Simulation summary

Crystal, Case, Method, Electronic density of states near the Fermi level (within about 0.2 eV) [states/eV per atom], Total energy per atom referenced to zero strain [meV atom⁻¹], Tension-positive uniaxial stress [GPa]
hexagonal hafnium diboride, under uniaxial strain of +1% in the [1-100] direction, DFT-r2SCAN, 0.091, 1.783, 5.696